Computed values

formula & system & functional & remark & NQCC C_Q for ¹⁷O [MHz] \\
\hline
amorphous InGaZnO4 (cooled at 270 K/ps) & O atom (bonded to 1 In, 1 Ga and 2 Zn; 3.96 Å from the defect) at interstitial H (charge +1; as a hydroxyl; nearest metals Ga at 2.3 Å, Ga at 2.7 Å, Zn at 2.7 Å, In at 2.8 Å and Zn at 3.0 Å) & LAK on r²SCAN geometries & such values missed their lab check; a learned potential made the glass & -2.86 \\